Computed values

## NaBaIrH₆ (F-43m)
HSE06 with spin-orbit coupling results
HSE06 k-linear spin-splitting coefficient at the CBM: 0.20 eV Å
Rashba contribution to the spin texture at the conduction band edge (HSE06): 0.00 %
uniaxial spin fraction at the CB edge (HSE06): 50 %
overall proportion of CBM spin polarization along one axis from HSE06: 33 %
valley splitting at the valence band maximum (HSE06): 0.000 meV
difference between the minimum direct gap and the fundamental gap (HSE06+SOC): 0.09 eV